When the reactant complex of the gas-phase protolysis WH2Cp2 + CH3C(O)OH → WH(CH3C(O)O)Cp2 + H2 (singlet) is calculated with ωB97X-D3(BJ), the interatomic distance for the H-H bond made in the reaction is 1.79 Å and the Mayer bond index for the H-H bond formed by the reaction is 0.00. We ran ωB97X-D3(BJ) on the transition state of the gas-phase protolysis MoHCp2(OH) + H2O → MoCp2(OH)2 + H2 (singlet path) and found that its forming-bond distance r(H–H) is 1.00 Å and its Mayer bond-order index for the developing H-H bond is 0.42.